Simulation summary

amorphous indium-gallium oxide (1:5 In:Ga), O atom (neighbours Ga at 1.85 Å (which has 4 O), Ga at 1.92 Å (5 O), Ga at 1.98 Å (5 O)), pristine structure from quench run 1, 1 eV line broadening, absolute energy scale set by the measured peak of ZnO; LAK with a full core hole on r²SCAN geometries (remark: such values missed their lab check; a learned potential made the glass); onset of the O K-edge absorption (where the cross-section reaches 0.25 Mb) 532.36 eV; centroid of the O K-edge absorption (over 528 to 548 eV) 538.96 eV; peak energy of the O K-edge absorption (1st of 3 peaks) 534.2 eV; peak energy of the O K-edge absorption (2nd of 3 peaks) 538.6 eV; peak energy of the O K-edge absorption (3rd of 3 peaks) 542.7 eV
amorphous indium-zinc oxide (1:2 In:Zn), O atom (of a hydroxyl; neighbours Zn at 2.11 Å (which has 5 O), Zn at 2.13 Å (4 O), In at 2.32 Å (5 O); H at 0.989 Å; 0.99 Å from the defect) at interstitial H (charge +1; as a hydroxyl; nearest metals Zn at 2.4 Å, Zn at 2.5 Å, Zn at 2.6 Å, In at 2.7 Å and Zn at 3.0 Å), broadening = 1 eV, energy calibrated to expt. ZnO peak; LAK with a full core hole on r²SCAN geometries (remark: such values missed their lab check; a learned potential made the glass); onset of the O K-edge absorption (where the cross-section reaches 0.25 Mb) 533.46 eV; centroid of the O K-edge absorption (over 528 to 548 eV) 539.10 eV; peak energy of the O K-edge absorption (1st of 2 peaks) 537.7 eV; peak energy of the O K-edge absorption (2nd of 2 peaks) 543.2 eV
amorphous gallium-zinc oxide (1:1 Ga:Zn), O atom (neighbours Ga at 1.83 Å (which has 4 O), Ga at 1.94 Å (5 O), Ga at 2.00 Å (5 O)), pristine structure from quench run 1, 1 eV line broadening, absolute energy scale set by the measured peak of ZnO; LAK with a full core hole on r²SCAN geometries (remark: such values missed their lab check; a learned potential made the glass); onset of the O K-edge absorption (where the cross-section reaches 0.25 Mb) 532.42 eV; centroid of the O K-edge absorption (over 528 to 548 eV) 539.11 eV; peak energy of the O K-edge absorption (1st of 3 peaks) 534.0 eV; peak energy of the O K-edge absorption (2nd of 3 peaks) 541.2 eV; peak energy of the O K-edge absorption (3rd of 3 peaks) 546.8 eV
amorphous indium gallium zinc oxide with an atomic ratio of In:Ga:Zn = 3:2:1, O atom (of a hydroxyl; neighbours Ga at 1.93 Å (which has 4 O), In at 2.33 Å (6 O), In at 2.60 Å (6 O); H at 0.973 Å; 0.97 Å from the defect) at interstitial H (charge +1; as a hydroxyl; nearest metals Ga at 2.4 Å, Zn at 2.7 Å, In at 2.7 Å, Ga at 2.8 Å and In at 3.2 Å), broadening = 1 eV, energy calibrated to expt. ZnO peak; r²SCAN with a full core hole (remark: such values missed their lab check; a learned potential made the glass); onset of the O K-edge absorption (where the cross-section reaches 0.25 Mb) 533.83 eV; centroid of the O K-edge absorption (over 528 to 548 eV) 538.99 eV; peak energy of the O K-edge absorption (1st of 4 peaks) 535.6 eV; peak energy of the O K-edge absorption (2nd of 4 peaks) 537.8 eV; peak energy of the O K-edge absorption (3rd of 4 peaks) 543.8 eV; peak energy of the O K-edge absorption (4th of 4 peaks) 546.3 eV
amorphous Ga-Zn oxide (Ga:Zn = 2:1), O atom (neighbours Ga at 1.83 Å (which has 4 O), Ga at 1.89 Å (5 O), Zn at 1.94 Å (4 O)), defect-free, quenched sample 6, 1 eV broadening, energy scale calibrated to ZnO's measured peak; LAK with a full core hole on r²SCAN geometries (remark: such values missed their lab check; a learned potential made the glass); onset of the O K-edge absorption (where the cross-section reaches 0.25 Mb) 532.74 eV; centroid of the O K-edge absorption (over 528 to 548 eV) 538.71 eV; peak energy of the O K-edge absorption (the only peak) 534.4 eV
amorphous indium gallium zinc oxide with an atomic ratio of In:Ga:Zn = 2:1:3, O atom (neighbours Ga at 1.82 Å (which has 4 O), Zn at 1.95 Å (5 O), Zn at 2.06 Å (4 O), In at 2.14 Å (6 O)), pristine structure from quench run 5, 1 eV line broadening, absolute energy scale set by the measured peak of ZnO; LAK with a full core hole on r²SCAN geometries (remark: such values missed their lab check; a learned potential made the glass); onset of the O K-edge absorption (where the cross-section reaches 0.25 Mb) 532.74 eV; centroid of the O K-edge absorption (over 528 to 548 eV) 539.03 eV; peak energy of the O K-edge absorption (1st of 3 peaks) 534.8 eV; peak energy of the O K-edge absorption (2nd of 3 peaks) 538.3 eV; peak energy of the O K-edge absorption (3rd of 3 peaks) 542.2 eV
amorphous In-Ga oxide (In:Ga = 2:1), O atom (neighbours Ga at 1.91 Å (which has 4 O), Ga at 1.97 Å (5 O), In at 2.23 Å (5 O), In at 2.26 Å (5 O); 2.9 Å from the defect) at an O vacancy (charge +2; the missing O was bonded to 2 In and 1 Ga; nearest metals Ga at 1.8 Å, In at 2.5 Å, In at 2.6 Å, In at 2.9 Å and In at 3.4 Å), 1 eV broadening, energy scale calibrated to ZnO's measured peak; r²SCAN with a full core hole (remark: such values missed their lab check; a learned potential made the glass; includes a lasting rearrangement of the glass); onset of the O K-edge absorption (where the cross-section reaches 0.25 Mb) 532.24 eV; centroid of the O K-edge absorption (over 528 to 548 eV) 538.88 eV; peak energy of the O K-edge absorption (1st of 4 peaks) 534.6 eV; peak energy of the O K-edge absorption (2nd of 4 peaks) 538.8 eV; peak energy of the O K-edge absorption (3rd of 4 peaks) 541.1 eV; peak energy of the O K-edge absorption (4th of 4 peaks) 543.8 eV
melt-quenched amorphous InGaZnO4 (quench rate 270 K/ps), mean spectrum of 8 random O atoms, pristine structure from quench run 6, 1 eV line broadening, absolute energy scale set by the measured peak of ZnO; r²SCAN with a full core hole (remark: such values missed their lab check; a learned potential made the glass); onset of the O K-edge absorption (where the cross-section reaches 0.25 Mb) 532.08 eV; centroid of the O K-edge absorption (over 528 to 548 eV) 538.53 eV; peak energy of the O K-edge absorption (the only peak) 534.3 eV
amorphous indium-gallium oxide (3:1 In:Ga), O atom (neighbours In at 2.04 Å (which has 5 O), In at 2.12 Å (6 O), In at 2.21 Å (6 O)), pristine structure from quench run 8, 1 eV line broadening, absolute energy scale set by the measured peak of ZnO; r²SCAN with a full core hole (remark: such values missed their lab check; a learned potential made the glass); onset of the O K-edge absorption (where the cross-section reaches 0.25 Mb) 531.00 eV; centroid of the O K-edge absorption (over 528 to 548 eV) 538.32 eV; peak energy of the O K-edge absorption (1st of 3 peaks) 532.9 eV; peak energy of the O K-edge absorption (2nd of 3 peaks) 537.5 eV; peak energy of the O K-edge absorption (3rd of 3 peaks) 545.5 eV
amorphous indium gallium zinc oxide with an atomic ratio of In:Ga:Zn = 1:1:2, mean spectrum of 8 random O atoms, pristine structure from quench run 8, 1 eV line broadening, absolute energy scale set by the measured peak of ZnO; r²SCAN with a full core hole (remark: such values missed their lab check; a learned potential made the glass); onset of the O K-edge absorption (where the cross-section reaches 0.25 Mb) 531.68 eV; centroid of the O K-edge absorption (over 528 to 548 eV) 538.43 eV; peak energy of the O K-edge absorption (1st of 2 peaks) 534.0 eV; peak energy of the O K-edge absorption (2nd of 2 peaks) 538.2 eV